First-principles data

With optB88-vdW//r2SCAN+rVV10, we obtain for the reaction [C6H6N]* + HfCl4 → Cl* + [C6H6N]HfCl3 at a full inhibitor layer of aniline (bound by aniline + OH* → C6H6N* + H2O; 4.9 per nm²), less one molecule per cell, on hydroxylated wurtzite ZnO(0001), with 5.6 bridging OH per nm² (1.44 nm² cell) (remark: not checked against measurements; in the adsorbed product the ligand only bridges to the surface; the polar slab has an unscreened field) a reaction energy (from the separated reactants to the adsorbed products) of -0.05 eV.